Compound, Symmetry, System, Theory, Remark, Surface energy [J/m²], experiment
CsKMnH6(110), No. 216, 9.0-Å-thick slab, GGA-PBE, doubtful: it includes the strain energy of another functional's geometry, 0.16, -
Si2CGe, Pmn21, "(100) surface, 10.1 Å film", PET-OMat-S (machine-learned potential), -, 0.97, -
orthorhombic ZnGeN2(100), -, 8.3-Å-thick slab, PET-OMAD-S (machine-learned potential), -, 1.67, -
rock-salt YN, Fm-3m, "(001) surface, 12.1 Å film", DFT-LDA, doubtful: it includes the strain energy of another functional's geometry, 1.27, -
ZrPtGe2(010), No. 31, 18.6-Å-thick slab, PET-MAD-S 1.6 (machine-learned potential), -, 1.24, -
Si5C3Ge2(100), No. 5, 7.6-Å-thick slab, DFT-LDA, doubtful: it includes the strain energy of another functional's geometry, 1.87, -
carobbiite (KF), -, "(001) surface, 8.1-Å-thick slab", GGA-PBEsol, doubtful: it includes the strain energy of another functional's geometry, 0.21, -
TaNbAsP, Imm2, "(010) surface, 5.1 Å film", GGA-PBEsol, doubtful: it includes the strain energy of another functional's geometry, 2.79, -
LiCaAlF6(11-20), No. 149, 10.0-Å-thick slab, PBE+D3, doubtful: it includes the strain energy of another functional's geometry, 0.91, -
CrB-type CaSi(001), No. 63, 3.9-Å-thick slab, GGA-PBEsol, -, 0.97, -
Ni2AuSn(110), No. 225, 6.5-Å-thick slab, SevenNet-0 (machine-learned potential), -, 1.00, -
Mg2AgZn, Fm-3m, "(110) surface, 9.4 Å film", r²SCAN, -, 0.84, -
Ru2CoCu(110), No. 47, 8.4-Å-thick slab, SevenNet-l3i5 (machine-learned potential), -, 1.95, -
SnGeO4, P21/c, "(010) surface, 7.5 Å film", MACE-MPA-0 (machine-learned potential), -, 1.23, -
cubic Na3Bi(110), -, 10.8-Å-thick slab, SevenNet-l3i5+D3(BJ) (machine-learned potential), -, 0.40, -
ZrO2, Pnma, "(010) surface, 6.8 Å film", GGA-PBEsol, -, 1.52, "ZrO2 (monoclinic, P21/c): mean surface energy = 3.4 J/m² (surface enthalpy, anhydrous surface, averaged over facets, calorimetry on nanoparticles)"